DFT results

Within HSE06 ΔSCF on r²SCAN+rVV10 geometries, an Al atom (bonded to 2 C and Cl, and to N of the surface) of intact adsorbed AlMe2Cl on AlN(10-10) with coadsorbed NH2 and H, one on each first-layer Al and N atom, respectively (coverage 1.08 per nm²) (remark: its lab check passed, but had no case like this) is found to have an Al 2p3/2 relative binding energy (substrate line set to zero) of -0.07 eV.

Within PBEsol ΔSCF on r²SCAN+rVV10 geometries, a surface Al atom (bonded to 3 O, and to N of the adsorbate; 0.4 Å above the adsorbate-free surface's top heavy atom; Al-O 1.73 to 1.75 Å, Al-adsorbate N 1.94 Å) beside intact adsorbed Ta(NMe2)5 on clean α-Al2O3(0001) (coverage 0.73 per nm²) (remark: its lab check passed, but had no case like this; partly dissociated, with a bond stretched by over 18%; at best metastable, as a reacted form is lower) is found to have an Al 2p3/2 relative binding energy (substrate line set to zero) of -0.93 eV.